Calculated properties

r²SCAN on r²SCAN+rVV10 geometries predicts that a surface Ir atom (bonded to 9 Ir, and to N of the adsorbate; 0.1 Å above the adsorbate-free surface's top heavy atom; one of 2 alike) beside the adsorbed product of the step N2H4 → NH2* + NH2* (N2H4 dissociates at its N-N bond) on pristine Ir(111) (adsorbed at a surface density of 0.98 × 10¹⁴ per cm²) (remark: the product may have lower forms) has a net Bader charge of the iridium atom in the ground state of 0.13 e and a QTAIM charge of Ir in the presence of the core hole, including the hole's charge of -0.03 e.